First-principles data

LaNi2Si in R-3m | RPBE + Boltzmann transport (remark: the same calculation in r2SCAN missed its lab check) | a-axis phonon-limited resistivity at 673 K: 33.8 micro-ohm cm | electron-phonon resistivity at 673 K along [001]: 122 micro-ohm cm | average electrical resistivity over crystal directions at 673 K, phonon scattering only: 44.6 micro-ohm cm
SnNi3 in No. 59, axes labelled so that a is shorter than b | RPBE + Boltzmann transport (remark: the same calculation in r2SCAN missed its lab check) | a-axis phonon-limited resistivity at 673 K: 18.8 micro-ohm cm | phonon-limited electrical resistivity along b at 673 K: 26.3 micro-ohm cm | electron-phonon resistivity at 673 K along [001]: 20.9 micro-ohm cm | average electrical resistivity over crystal directions at 673 K, phonon scattering only: 21.6 micro-ohm cm
Cu5Ca in No. 191 | RPBE + Boltzmann transport (remark: the same calculation in r2SCAN missed its lab check) | a-axis phonon-limited resistivity at 673 K: 18.4 micro-ohm cm | electron-phonon resistivity at 673 K along [001]: 8.89 micro-ohm cm | average electrical resistivity over crystal directions at 673 K, phonon scattering only: 13.6 micro-ohm cm
δ-Ga3Ni5, axes labelled so that a is shorter than b | PBEsol + Boltzmann transport (remark: the same calculation in r2SCAN missed its lab check) | a-axis phonon-limited resistivity at 673 K: 28.5 micro-ohm cm | phonon-limited electrical resistivity along b at 673 K: 39.2 micro-ohm cm | electron-phonon resistivity at 673 K along [001]: 31.4 micro-ohm cm | average electrical resistivity over crystal directions at 673 K, phonon scattering only: 32.5 micro-ohm cm
TiAl3-type Ga3Hf | RPBE + Boltzmann transport (remark: the same calculation in r2SCAN missed its lab check) | a-axis phonon-limited resistivity at 673 K: 29.0 micro-ohm cm | electron-phonon resistivity at 673 K along [001]: 32.7 micro-ohm cm | average electrical resistivity over crystal directions at 673 K, phonon scattering only: 30.1 micro-ohm cm
Al5Ni2Zr in No. 139 | PBEsol + Boltzmann transport (remark: the same calculation in r2SCAN missed its lab check) | a-axis phonon-limited resistivity at 673 K: 26.9 micro-ohm cm | electron-phonon resistivity at 673 K along [001]: 60.7 micro-ohm cm | average electrical resistivity over crystal directions at 673 K, phonon scattering only: 33.0 micro-ohm cm
Au3In in Pmmn, with the a axis shorter than b | r2SCAN + Boltzmann transport (remark: this method missed its lab check) | a-axis phonon-limited resistivity at 673 K: 21.3 micro-ohm cm | phonon-limited electrical resistivity along b at 673 K: 27.6 micro-ohm cm | electron-phonon resistivity at 673 K along [001]: 28.9 micro-ohm cm | average electrical resistivity over crystal directions at 673 K, phonon scattering only: 25.5 micro-ohm cm
NbPd2 in Immm | RPBE + Boltzmann transport (remark: the same calculation in r2SCAN missed its lab check) | a-axis phonon-limited resistivity at 673 K: 26.5 micro-ohm cm | phonon-limited electrical resistivity along b at 673 K: 28.1 micro-ohm cm | electron-phonon resistivity at 673 K along [001]: 53.7 micro-ohm cm | average electrical resistivity over crystal directions at 673 K, phonon scattering only: 32.6 micro-ohm cm
Ni2ZrSi2 in No. 139 | RPBE + Boltzmann transport (remark: the same calculation in r2SCAN missed its lab check) | a-axis phonon-limited resistivity at 673 K: 41.6 micro-ohm cm | electron-phonon resistivity at 673 K along [001]: 22.9 micro-ohm cm | average electrical resistivity over crystal directions at 673 K, phonon scattering only: 32.7 micro-ohm cm
LuNi2Ge2 in I4/mmm | RPBE + Boltzmann transport (remark: the same calculation in r2SCAN missed its lab check) | a-axis phonon-limited resistivity at 673 K: 73.7 micro-ohm cm | electron-phonon resistivity at 673 K along [001]: 37.4 micro-ohm cm | average electrical resistivity over crystal directions at 673 K, phonon scattering only: 55.6 micro-ohm cm
ditantalum nitride (Ta2N) in No. 164 | RPBE + Boltzmann transport (remark: the same calculation in r2SCAN missed its lab check) | a-axis phonon-limited resistivity at 673 K: 53.0 micro-ohm cm | electron-phonon resistivity at 673 K along [001]: 31.8 micro-ohm cm | average electrical resistivity over crystal directions at 673 K, phonon scattering only: 43.4 micro-ohm cm
AlB2-type VB2 in P6/mmm | r2SCAN + Boltzmann transport (remark: this method missed its lab check) | a-axis phonon-limited resistivity at 673 K: 26.1 micro-ohm cm | electron-phonon resistivity at 673 K along [001]: 18.9 micro-ohm cm | average electrical resistivity over crystal directions at 673 K, phonon scattering only: 23.2 micro-ohm cm
hafnium lead carbide MAX phase | r2SCAN+SOC + Boltzmann transport (remark: the same calculation in r2SCAN missed its lab check) | a-axis phonon-limited resistivity at 673 K: 33.4 micro-ohm cm | electron-phonon resistivity at 673 K along [001]: 216 micro-ohm cm | average electrical resistivity over crystal directions at 673 K, phonon scattering only: 46.6 micro-ohm cm
Nb2B3 in No. 63 | r2SCAN+SOC + Boltzmann transport (remark: the same calculation in r2SCAN missed its lab check) | a-axis phonon-limited resistivity at 673 K: 33.1 micro-ohm cm | phonon-limited electrical resistivity along b at 673 K: 46.3 micro-ohm cm | electron-phonon resistivity at 673 K along [001]: 25.0 micro-ohm cm | average electrical resistivity over crystal directions at 673 K, phonon scattering only: 32.7 micro-ohm cm
Pt5AgSi in P4/mmm | PBEsol + Boltzmann transport (remark: the same calculation in r2SCAN missed its lab check) | a-axis phonon-limited resistivity at 673 K: 26.9 micro-ohm cm | electron-phonon resistivity at 673 K along [001]: 34.1 micro-ohm cm | average electrical resistivity over crystal directions at 673 K, phonon scattering only: 28.9 micro-ohm cm
Au2Y in No. 139 | r2SCAN + Boltzmann transport (remark: this method missed its lab check) | a-axis phonon-limited resistivity at 673 K: 28.1 micro-ohm cm | electron-phonon resistivity at 673 K along [001]: 21.3 micro-ohm cm | average electrical resistivity over crystal directions at 673 K, phonon scattering only: 25.4 micro-ohm cm
ZrSi2-type hafnium disilicide | r2SCAN+SOC + Boltzmann transport (remark: the same calculation in r2SCAN missed its lab check) | a-axis phonon-limited resistivity at 673 K: 38.2 micro-ohm cm | phonon-limited electrical resistivity along b at 673 K: 101 micro-ohm cm | electron-phonon resistivity at 673 K along [001]: 30.8 micro-ohm cm | average electrical resistivity over crystal directions at 673 K, phonon scattering only: 43.7 micro-ohm cm
Mg2Ni3P in R-3m | RPBE + Boltzmann transport (remark: the same calculation in r2SCAN missed its lab check) | a-axis phonon-limited resistivity at 673 K: 69.5 micro-ohm cm | electron-phonon resistivity at 673 K along [001]: 26.1 micro-ohm cm | average electrical resistivity over crystal directions at 673 K, phonon scattering only: 44.7 micro-ohm cm
Os2Al3 in I4/mmm | PBEsol + Boltzmann transport (remark: the same calculation in r2SCAN missed its lab check) | a-axis phonon-limited resistivity at 673 K: 26.0 micro-ohm cm | electron-phonon resistivity at 673 K along [001]: 109 micro-ohm cm | average electrical resistivity over crystal directions at 673 K, phonon scattering only: 34.8 micro-ohm cm
Ti2AlC MAX phase in P63/mmc | r2SCAN + Boltzmann transport (remark: this method missed its lab check) | a-axis phonon-limited resistivity at 673 K: 23.0 micro-ohm cm | electron-phonon resistivity at 673 K along [001]: 87.5 micro-ohm cm | average electrical resistivity over crystal directions at 673 K, phonon scattering only: 30.5 micro-ohm cm
α-ThSi2-type lanthanum disilicide in No. 141 | PBEsol + Boltzmann transport (remark: the same calculation in r2SCAN missed its lab check) | a-axis phonon-limited resistivity at 673 K: 49.9 micro-ohm cm | electron-phonon resistivity at 673 K along [001]: 46.3 micro-ohm cm | average electrical resistivity over crystal directions at 673 K, phonon scattering only: 48.7 micro-ohm cm
CrB-type nickel monoboride | RPBE + Boltzmann transport (remark: the same calculation in r2SCAN missed its lab check) | a-axis phonon-limited resistivity at 673 K: 36.2 micro-ohm cm | phonon-limited electrical resistivity along b at 673 K: 28.8 micro-ohm cm | electron-phonon resistivity at 673 K along [001]: 25.3 micro-ohm cm | average electrical resistivity over crystal directions at 673 K, phonon scattering only: 29.4 micro-ohm cm
Co2YB2 in No. 139 | r2SCAN+SOC + Boltzmann transport (remark: the same calculation in r2SCAN missed its lab check) | a-axis phonon-limited resistivity at 673 K: 39.5 micro-ohm cm | electron-phonon resistivity at 673 K along [001]: 26.6 micro-ohm cm | average electrical resistivity over crystal directions at 673 K, phonon scattering only: 34.0 micro-ohm cm
γ-CuTi in No. 129 | r2SCAN + Boltzmann transport (remark: this method missed its lab check) | a-axis phonon-limited resistivity at 673 K: 39.1 micro-ohm cm | electron-phonon resistivity at 673 K along [001]: 63.0 micro-ohm cm | average electrical resistivity over crystal directions at 673 K, phonon scattering only: 44.8 micro-ohm cm
beta-MoB in Cmcm | PBEsol + Boltzmann transport (remark: the same calculation in r2SCAN missed its lab check) | a-axis phonon-limited resistivity at 673 K: 39.6 micro-ohm cm | phonon-limited electrical resistivity along b at 673 K: 31.2 micro-ohm cm | electron-phonon resistivity at 673 K along [001]: 27.0 micro-ohm cm | average electrical resistivity over crystal directions at 673 K, phonon scattering only: 31.8 micro-ohm cm
D019 YAl3 in No. 194 | r2SCAN + Boltzmann transport (remark: this method missed its lab check) | a-axis phonon-limited resistivity at 673 K: 56.4 micro-ohm cm | electron-phonon resistivity at 673 K along [001]: 23.3 micro-ohm cm | average electrical resistivity over crystal directions at 673 K, phonon scattering only: 38.3 micro-ohm cm
theta-TaN in P-6m2 | PBEsol + Boltzmann transport (remark: the same calculation in r2SCAN missed its lab check) | a-axis phonon-limited resistivity at 673 K: 61.4 micro-ohm cm | electron-phonon resistivity at 673 K along [001]: 99.8 micro-ohm cm | average electrical resistivity over crystal directions at 673 K, phonon scattering only: 70.4 micro-ohm cm
AlCu3 in No. 59, axes labelled so that a is shorter than b | PBEsol + Boltzmann transport (remark: the same calculation in r2SCAN missed its lab check) | a-axis phonon-limited resistivity at 673 K: 8.28 micro-ohm cm | phonon-limited electrical resistivity along b at 673 K: 12.3 micro-ohm cm | electron-phonon resistivity at 673 K along [001]: 12.3 micro-ohm cm | average electrical resistivity over crystal directions at 673 K, phonon scattering only: 10.6 micro-ohm cm
Rh2YSi2 in No. 139 | RPBE + Boltzmann transport (remark: the same calculation in r2SCAN missed its lab check) | a-axis phonon-limited resistivity at 673 K: 61.9 micro-ohm cm | electron-phonon resistivity at 673 K along [001]: 30.1 micro-ohm cm | average electrical resistivity over crystal directions at 673 K, phonon scattering only: 45.8 micro-ohm cm
Pd5Sr in No. 191 | RPBE + Boltzmann transport (remark: the same calculation in r2SCAN missed its lab check) | a-axis phonon-limited resistivity at 673 K: 55.4 micro-ohm cm | electron-phonon resistivity at 673 K along [001]: 44.0 micro-ohm cm | average electrical resistivity over crystal directions at 673 K, phonon scattering only: 51.0 micro-ohm cm
zirconium disilicide (ZrSi2) in No. 63 | RPBE + Boltzmann transport (remark: the same calculation in r2SCAN missed its lab check) | a-axis phonon-limited resistivity at 673 K: 39.6 micro-ohm cm | phonon-limited electrical resistivity along b at 673 K: 98.9 micro-ohm cm | electron-phonon resistivity at 673 K along [001]: 33.2 micro-ohm cm | average electrical resistivity over crystal directions at 673 K, phonon scattering only: 45.8 micro-ohm cm
ditantalum silicide (Ta2Si) in No. 140 | PBEsol + Boltzmann transport (remark: the same calculation in r2SCAN missed its lab check) | a-axis phonon-limited resistivity at 673 K: 107 micro-ohm cm | electron-phonon resistivity at 673 K along [001]: 64.9 micro-ohm cm | average electrical resistivity over crystal directions at 673 K, phonon scattering only: 87.8 micro-ohm cm